First-principles data

r²SCAN run on Nb2Ni2GeSi (P4mm) finished: computed bandgap = 0.00 eV
PBEsol run on La2CdCu (Amm2, #38) finished: computed bandgap = 0.00 eV